formula; symmetry; case; functional; mean atomic volume [Å³/atom]
ordered Si0.875Ge0.125; No. 215; -; DFT (LDA); 20.0
K2SbNbO6; Pmm2; -3% biaxial strain in the (100) plane; PET-OMat-S (machine-learned potential); 12.6
Y2C3; I-43d; -1.5% uniaxial strain along [111]; DFT-r2SCAN; 14.0
CdZn6O7; No. 44; -; MACE-MPA-0 (machine-learned potential); 13.0